Simulation summary

Calculations on CoMo2S4 in C2/c, No. 15 with hybrid DFT (HSE06) yield a calculated band gap of 1.02 eV.

With hybrid DFT (HSE06), we obtain for PdTi5S10 in P-1 a calculated band gap of 0.00 eV.